DFT results

Tl2GeTe3 [Pnma, No. 62] was studied in r2SCAN+rVV10, where its volume equals 32.3 Å³ per atom.